First-principles data

transition-state theory on HSE06-D3(BJ)//r²SCAN+rVV10 predicts that H2 adsorbed on Mo(cht)(CO)2*-decorated amorphous HfO2 (6.7 OH per nm²), made by Mo(cht)(CO)3 → Mo(cht)(CO)2* + CO (1.19 nm² supercell) (remark: not checked against measurements; one patch of a glass that a learned potential made; the precursor's own reaction is doubtful; the reference surface relaxed to a lower form) has a lg(k_des/s⁻¹), molecular desorption, T = 150 °C of 12.9, a lg(k_des/s⁻¹), molecular desorption, T = 250 °C of 13.0, a lg(k_des/s⁻¹), molecular desorption, T = 350 °C of 13.0 and a lg(k_des/s⁻¹), molecular desorption, T = 450 °C of 13.0. transition-state theory on optB88-vdW//r²SCAN+rVV10 predicts that bis(ethylcyclopentadienyl)ruthenium adsorbed on a full inhibitor layer of octylphosphonic acid (bound by OctPO3H2 → PC8H18O3* + ½ H2; 5.7 per nm²), less one molecule per cell, on clean Ru(0001) surface (1.57 nm² supercell) (remark: not checked against measurements; the reference layer relaxed to a lower form; with estimated vibrations) has a lg(k_des/s⁻¹), molecular desorption, T = 150 °C of 8.4, a lg(k_des/s⁻¹), molecular desorption, T = 250 °C of 10.3 and a lg(k_des/s⁻¹), molecular desorption, T = 350 °C of 11.5.